DFT results

With r2SCAN ΔSCF on r2SCAN+rVV10 geometries, we obtain for a C atom (in CH3Al; bonded to 3 H and Al) of the adsorbed product of the step O-H* + O-AlMe2* → (O)2AlMe* + CH4 (earlier: AlMe3 monomer binds at O-H and loses Me as CH4) on amorphous SiO2 bearing 4.1 OH groups per square nanometer (0.69 nm⁻² coverage) (remark: its lab check passed, but had no case like this; one small patch, and a learned potential made the glass; the surface is metastable, as it has a lower form; the product may have lower forms) a core-level C 1s binding energy (from the vacuum level of the adsorbate-free surface, calibrated to one measured line) of 290.13 eV.